At the r2SCAN+rVV10 level, monoclinic Au2Ca5Sb5 (space group C2/m, No. 12) shows an ωp of 2.40 eV, a Fermi-surface rms average of vF of 4.42 ×10⁵ m/s, an electrical resistivity times electron MFP of 41.9 ×10⁻¹⁶ Ω m², a min. plasma freq. of 1.59 eV, an ωp,max of 3.34 eV and a product of bulk resistivity and mean free path (ρ0λ) along the optimal axis of 21.9 ×10⁻¹⁶ Ω m².